Calculated properties

Task: estimate the GGA-PBEsol result for CoCuTe4 (P2_1/c) (-1.5% biaxial strain in the (001) plane).
Answer: longest distance from Cu to its first shell of neighbours 2.737 Å and strain normal to the (001) plane 0.971 %